| Formula | Space group | Functional | Average volume per atom [Å³ per atom] |
|---|---|---|---|
| Ir2 Pb7 Sn1 | Cm | PET-MAD-S 1.6 (machine-learned potential) | 26.6 |
| Sn6Si3Ge | Imm2 | HSE06 hybrid DFT | 28.8 |
| MgCN2 (magnesium carbodiimide) | Pnma | r2SCAN meta-GGA | 10.6 |
| Ba3 Cu6 Ge1 Si2 | C2/m | HISS | 21.8 |